DFT results

Calculations on C$_6$H$_8$O$_3$ in P2$_1$/c with r2SCAN+rVV10 yield an electron density of states mass of 6.5 m_e, an effective density of conduction states at 300 K of 4.1e+20 per cm³, a distance to the next conduction band of 0.00 eV, a hole mass of 5.8 m_e, a hole density of states mass of 6.7 m_e and an effective density of valence states at 300 K of 4.3e+20 per cm³.